Computed values

The reaction O-H* + AlCl3 → O-AlCl2* + HCl at a full inhibitor layer of (dimethylamino)trimethylsilane (bound by SiMe3(NMe2) + H* → SiC3H9* + C2H7N; 2.8 per nm²), less one molecule per cell, on amorphous SiO2 surface with an OH density of 4.1 nm⁻² (cell footprint 1.45 nm², gas pressure set to 10 Pa) was studied in transition-state theory on rev-vdW-DF2//r2SCAN+rVV10 (remark: not checked against measurements; one patch of a glass that a learned potential made; the slab has a lower form; with estimated vibrations), where its Arrhenius activation energy at 250 °C, relative to the adsorbed state equals 0.65 eV, its decadic logarithm of the rate coefficient in s⁻¹ for reaction out of the adsorbed state at 250 °C equals 6.8, its log10 kr (reverse reaction, kr in s⁻¹) at 250 °C equals 7.8, its Arrhenius activation energy for desorption of the gaseous product at 250 °C equals 0.30 eV, its decadic logarithm of the rate constant for release of the gaseous product from the surface in s⁻¹ at 250 °C equals 12.8 and its log10 of the reactive sticking coefficient at 250 °C equals 0.0.